{"formula": "ZrP2", "sg": "Pnma", "case": "Nb substituting for Zr, 1 in 8", "xc": "DFT-PBE", "substitutional energy [eV]": 1.39}
{"formula": "tantalum vanadium molybdenum oxide (TaVMoO8)", "case": "two-dimensional structure", "xc": "DFT-r2SCAN", "calculated energy band gap [eV]": 1.79}
{"formula": "K4BePAs", "sg": "R3m, rhombohedral", "case": "neutral missing As atom (VAs), 28-atom simulation cell", "xc": "DFT-PBE", "avg. 1NN radial relaxation around the defect (+ outward, − inward) [Å]": -0.204, "maximum host-atom displacement [Å]": 0.207}
{"formula": "CdHgSSe(11-20) surface", "sg": "R3m, rhombohedral", "case": "film 8.5 angstroms in thickness", "xc": "DFT-PBEsol", "E_vac − E_VBM [eV]": 5.63}